Computed values

amorphous indium zinc oxide with an atomic In:Zn ratio of 1:1, O atom (bonded to 2 In and 2 Zn; 2.68 Å from the defect) at an O vacancy (charge 0; the missing O was bonded to 2 In and 1 Zn; nearest metals In at 1.7 Å, Zn at 2.0 Å, In at 2.2 Å, In at 3.1 Å and Zn at 3.8 Å) | r2SCAN meta-GGA (remark: such values missed their lab check; a learned potential made the glass) | ¹⁷O quadrupolar coupling constant C_Q: 3.89 MHz | asymmetry η_Q of the quadrupole coupling tensor: 0.37
the reaction Mo(CH2CHCHCH2)* → Mo(CH2CHCCH2)* + H* on Mo(110) | harmonic transition-state theory on RPBE//rev-vdW-DF2 (remark: a bond is so stretched that an adsorbate may be little more than its pieces) | 300 °C reverse rate constant per site at unit coverages, log10(k/s⁻¹): 4.8
cubic Y2O3 (space group Ia-3), vacancy of Y next to interstitial H, in its lowest form at each charge | HSE06 hybrid DFT (remark: not checked against measurements) | lowest principal elastic dipole moment at charge -2 and E_F = E_v (positive sign: defect expands the lattice): 2.6 eV | P_2 (principal elastic dipole components ordered P_1 ≤ P_2 ≤ P_3, positive = expansive), q = -2, E_F = E_VBM: 8.8 eV | maximum eigenvalue of the elastic dipole tensor P_ij for q = -2 and E_F = E_VBM (positive = expansive): 9.2 eV
Nb (space group Im-3m), substitutional Hf solute on the Nb site at a coherent (112) twin boundary, after in-plane rigid-body translation from the ideal configuration | RPBE on r2SCAN geometries (remark: not checked against measurements) | ΔE_seg (site adjacent to the fault plane, nearest position, negative = segregation favored): -0.126 eV
beta-Si3N4, C-Mg pair (CSi–MgSi), charge -1, C1 symmetry, local vibrational mode: the highest of 3 found about its light atoms, mainly a stretch of N-C | r2SCAN meta-GGA (remark: further local modes may be missing) | harmonic isotopic shift Δν relative to ¹²C on ¹³C labeling of the defect's C atom: -32.5 1/cm | change in harmonic vibrational frequency upon ¹⁵N labeling of one ¹⁴N located 1.32 Å from the C of the defect: -16.9 1/cm
the reaction Ru(PhEt)(chd)* → Ru(cyclo[C(CHCH3)CHCHCHCHCH])(chd)* + H* on Ru(0001) precovered with 5.0 H per nm², 1.59 nm² cell, PhEt: ethylbenzene, chd: 1,3-cyclohexadiene | rev-vdW-DF2 (remark: this method missed its lab check on clean surfaces' barriers; the search may have missed a lower arrangement of the layer; any barrier to entering the layer is left out) | E_TS − E(gas-phase reactant): -1.55 eV
Ca + Mo system (two neutral atoms in free space), lowest-energy electronic solution found, vs. two non-interacting atoms | scalar-relativistic MP2 (remark: not checked against measurements) | interaction energy at a separation of 0.8 Å: 311.6 eV | interaction energy at a separation of 0.9 Å: 189.4 eV | interaction energy at a separation of 1 Å: 120.2 eV | interaction energy at a separation of 1.1 Å: 77.08 eV | interaction energy at a separation of 1.2 Å: 50.31 eV | interaction energy at a separation of 1.3 Å: 32.45 eV
surface reaction cyclo[C(CH2CH3)(SiI)CHCHCHCH](ads) → EtCp(ads) + SiI(ads) on Si-terminated IrSi(011) (b < a < c setting) | harmonic transition-state theory on r2SCAN+rVV10//rev-vdW-DF2 (remark: the same calculation in rev-vdW-DF2 missed its lab check on barriers; an adsorbate has partly split) | 300 °C reverse rate constant per site at unit coverages, log10(k/s⁻¹): 5.7
initially bare m-ZrO2(-111) at an oxygen replacement density of 3.0 nm⁻², with 2 Br taking the place of each O, surface area of 1.33 nm² per cell | r2SCAN+rVV10 | mean net atomic charge (Bader) of added Br with 2 Zr neighbours: -0.63 e | mean Br-Zr bond length for added bromine bonded to 2 Zr: 2.803 Å
amorphous InGaZnO4, O atom (bonded to 2 In and 1 Zn; 3.47 Å from the defect) at an O vacancy (charge +2; the missing O was bonded to 1 In, 1 Ga and 1 Zn; nearest metals In at 2.1 Å, Ga at 2.3 Å, Zn at 2.4 Å, In at 3.0 Å and In at 3.4 Å) | HSE06 on r2SCAN geometries (remark: such values missed their lab check; a learned potential made the glass) | ¹⁷O quadrupolar coupling constant C_Q: 3.46 MHz
SiI2OCH(CH2N(CH3)2)(CH3)_ad → dmap_ad + SiI2_ad at the (100) surface of Ni2Si (δ phase, Ni-terminated, b < a < c), dmap: 1-dimethylamino-2-propoxide | RPBE//rev-vdW-DF2 (remark: not checked against measurements; a bond is so stretched that an adsorbate may be little more than its pieces) | surface reaction energy ΔE, each adsorbate in its own cell: 0.36 eV
SiMe3(NMe2) adsorbed on α-cristobalite SiO2(101) with 4.9 single silanols per nm², adsorbed as the whole molecule, 0.61 per square nanometre | r2SCAN+rVV10 | surface preparation energy (distortion to the adsorption geometry): 0.25 eV | molecular deformation energy on adsorption: 0.05 eV | adsorbate-surface interaction energy relative to the deformed fragments: -1.32 eV | nonlocal dispersion component of E_ads: -0.38 eV
the aqueous cleavage of the Si-N bond of Si(NHSiH3)2(NH2)-NH2 (a cluster model of silicon nitride) by acid hydrolysis with H3O⁺, 3 further explicit waters, etchant at 1 mol/L, associative path | ωB97M-V/SMD//B3LYP-D4 (remark: this method missed its lab check) | ΔE_elec of the reactant complex vs. separated reactants: -85.7 kJ mol⁻¹ | ΔE_elec of the first intermediate (adduct) vs. separated reactants: -90.2 kJ mol⁻¹ | electronic energy of the hydrogen-transfer transition state (TS2) referenced to the infinitely separated reactants: -81.7 kJ mol⁻¹ | electronic energy of the second intermediate (adduct) relative to the isolated reactants: -81.9 kJ mol⁻¹ | electronic energy of TS3 (2 H transfers) relative to the separated reactants: -80.4 kJ mol⁻¹ | ΔE_elec of the adduct intermediate Int3 vs. separated reactants: -142.5 kJ mol⁻¹
CHCHCHCCH(ads) on HfN(100) with Hf/N termination | optB88-vdW//rev-vdW-DF2 (remark: the same calculation in rev-vdW-DF2 missed its lab check; the program warned about an electronic state) | formation energy referenced to gas-phase CH4 and H2: 5.58 eV
gas-phase dissociative electron attachment e⁻ + NHSiMe3 → (CH3)2SiNH + CH3⁻, parent molecule: trimethylsilylaminyl radical | CCSD(T)//ωB97X-D3(BJ) (remark: not checked against measurements) | thermochemical reaction threshold ΔE(0 K): 1.69 eV
gas-phase ion-pair formation e⁻ + SnCl3(NEtMe) → SnCl3⁻ + NEtMe⁺ (rearranged) + e⁻ | PBE0-D3(BJ)//ωB97X-D3(BJ) (remark: not checked against measurements) | thermochemical reaction threshold ΔE(0 K): 3.62 eV
a-AlOF, reaction AlH2* + F* + H2(g) → AlH3* + HF(g) at a top Al atom (originally bonded to 4 F and 2 O), on a reconstructed surface, cell area 1.39 nm² | HSE06-D3(BJ)//r2SCAN+rVV10 (remark: not checked against measurements; a state may be metastable; one site of one small amorphous model) | ΔE_uptake of the ligand: 3.18 eV
tetragonal (P42/nmc) Hf0.5Zr0.5O2 with Ti on 9.38% of the cation sites, stress-free, one quasi-random Zr15Hf14Ti3O64 cell | r2SCAN+rVV10 (remark: the tetragonal cell is distorted, and is tetragonal only on average) | average dynamical charge of Ti, Born (transverse): 5.13 e | average dynamical charge of Hf, Born (transverse): 5.32 e | average dynamical charge of Zr, Born (transverse): 5.39 e | average dynamical charge of O, Born (transverse): -2.67 e
reaction Cu(cod)* → Cu* + cod* on Cu(111), cod: 1,5-cyclooctadiene | optB88-vdW//rev-vdW-DF2 (remark: the same calculation in rev-vdW-DF2 missed its lab check) | barrier height from the adsorbed reactant to the transition state: 0.80 eV
antipolar Pbca phase of Hf0.5Zr0.5O2 with Ga substituted on 6.25% of the cation sites and 1.56% of the O sites vacant for charge compensation, film constrained in plane to the (001) net of the polar phase, biaxially strained by +2%, own lowest-energy orientation, alloy modeled by one Hf15Zr15Ga2O63 SQS | DFT-LDA (remark: not checked against measurements) | shortest pseudocubic lattice parameter: 4.880 Å | intermediate pseudocubic lattice constant: 5.085 Å | largest of the three pseudocubic cell lengths: 5.289 Å
electron ionization of gaseous ZnCl2(C2H4) with neutral loss of ZnCl2 to leave C2H4⁺ and 2 free electrons | B2GP-PLYP-D3(BJ)//ωB97X-D3(BJ) (remark: not checked against measurements) | thermochemical reaction threshold ΔE(0 K): 10.61 eV
unsupported (001) nanosheet comprising 4 cationic layers of m-HfO2 (P21/c), clean surface | one-shot HSE06 on r2SCAN+rVV10 orbitals and geometries (remark: not checked against measurements; the k-mesh can miss a band edge) | EA (bulk band edge, mean of both faces): 2.79 eV
Si(100)-(2×1), with one F on each dimer atom, one impact of a neutral 25 eV Ar atom, incident along the normal, aimed at a point 0.1 Å from the highest atom, which is F, on a line that passes 0.11 Å from F 1.5 Å above the top and 0.60 Å from Si at the top, slab at 0 K, depths below the host's highest atom, negative above it | r2SCAN molecular dynamics (remark: one trajectory, not a mean) | projectile kinetic energy at 88.1 fs: 0.33 eV | projectile kinetic energy at 129.5 fs: 0.18 eV | projectile kinetic energy at 213.5 fs: 0.20 eV | projectile kinetic energy at 294.3 fs: 0.58 eV | projectile kinetic energy at 387.3 fs: 1.15 eV | projectile kinetic energy at 441.3 fs: 1.19 eV
CH3CN(ads) on NiSi(111) with Ni/Si termination | rev-vdW-DF2 (remark: this method missed its lab check on binding energies) | free energy of adsorption with harmonic vibrational contributions at 200 °C and 10 Pa: -0.54 eV | free energy of adsorption with harmonic vibrational contributions at 300 °C and 10 Pa: -0.26 eV | free energy of adsorption with harmonic vibrational contributions at 400 °C and 10 Pa: 0.01 eV
amorphous gallium zinc oxide with an atomic Ga:Zn ratio of 1:2, O atom (of a hydroxyl; neighbours Ga at 1.97 Å (which has 4 O), Zn at 1.98 Å (4 O); H at 0.979 Å; 0.98 Å from the defect) at interstitial H (charge +1; as a hydroxyl; nearest metals Zn at 2.3 Å, Ga at 2.4 Å, Ga at 2.8 Å, Zn at 3.0 Å and Zn at 3.1 Å) | HSE06 ΔSCF on r2SCAN geometries (remark: a learned potential made the glass; includes a lasting rearrangement of the glass; without the cell's charged background, about 0.2 eV higher per unit of positive charge) | E_B(O 1s) − ⟨E_B(O 1s, defect-free film)⟩: 1.57 eV
the gas-phase dissociation Ni(MeCp)(OH) → Ni(OH) + MeCp | B2GP-PLYP-D3(BJ)//ωB97X-D3(BJ) (remark: not checked against measurements; spin-contaminated; an electronic state is unsure) | bond dissociation energy (BDE) at 0 K: 3.78 eV
MgO (space group Fm-3m), Cr on the Mg site (CrMg), net charge: +1, unpaired electrons: 3, free-carrier scattering omitted | PBEsol (partly with r2SCAN force constants) + T-matrix and Boltzmann transport (remark: the same calculation in r2SCAN missed its lab check on dopants that give free carriers; the defect's scattering is probably a little low; leaves out scattering by the defect's spin or reorientation) | concentration of defects at which the phonon thermal conductivity at 300 K falls by 10%: 9.5e+19 per cm³
amorphous InGaZnO_x (In/Ga/Zn molar ratio 3/1/2), Ga atom (bonded to 4 O; 3.85 Å from the defect) at an O vacancy holding one H (charge +1; as H on metal; the missing O was bonded to 3 In; nearest metals In at 2.1 Å, In at 2.2 Å, In at 2.6 Å, Zn at 3.3 Å and Zn at 3.5 Å) | LAK on r2SCAN geometries (remark: such values missed their lab check; a learned potential made the glass) | nuclear quadrupole coupling constant C_Q of ⁷¹Ga: -8.8 MHz
cubic GaAs, H interstitial (H_i), charge 0, spin 1/2, about C3v symmetry, nucleus: Ga with 1 H at 1.68 Å and 3 As at 2.43 Å, 3.39 Å from the atom with the most spin | DD-PBE0 on HSE06 geometries (remark: this charge is never the stable one; the isotropic part lacks core polarization) | gallium-69 contact hyperfine constant: 932 MHz | b(⁶⁹Ga) (axial hf term, A∥ = a + 2b): 55.3 MHz
isolated Ir adatom on two pseudomorphic Ru layers grown on Ir(111) | transition-state theory on PBEsol with r2SCAN+rVV10's prefactor (remark: not checked against measurements; the added element's arrangement is assumed) | hopping rate per path in the easiest direction at 25 °C: 57 s⁻¹ | hopping rate per path in the easiest direction at 100 °C: 8000 s⁻¹ | hopping rate per path in the easiest direction at 250 °C: 2.2e+06 s⁻¹ | hopping rate per path in the easiest direction at 400 °C: 5e+07 s⁻¹
gaseous SiH3(iBu)⁺, doublet, cation of: isobutylsilane | ωB97X-D3(BJ) | distance from the silicon centre to a ligand hydrogen atom: 1.474 Å | distance from the silicon centre to a ligand carbon atom: 2.079 Å | smallest C–Si–H valence angle: 100 degrees | largest C–Si–H bond angle: 103 degrees | H–Si–H angle: 116 degrees
CCN(ads) on CoSi(100) with Co/Si termination | rev-vdW-DF2 | shortest C–Si bond length between adsorbate and surface: 1.84 Å | shortest C–Co bond length between adsorbate and surface: 2.13 Å | shortest N–Co bond length between adsorbate and surface: 2.18 Å | internal C-C bond length of the adsorbate: 1.40 Å | C-N bond length of the adsorbed species: 1.19 Å